DFT results

BaCuSi2BS7 in P31 by DFT-r2SCAN -> misfit strain for the best simple symmetry-preserving match to GaAs(111) 0.1 %